DFT (LDA) run on Sc6Y2C (Fm-3m) (remark: doubtful: it includes the strain energy of another functional's geometry) finished: formation energy per atom = -0.06 eV atom⁻¹
DFT-HSE06 run on Be3Cd3Se4Te2 (P3m1) finished: formation energy per atom = -0.60 eV atom⁻¹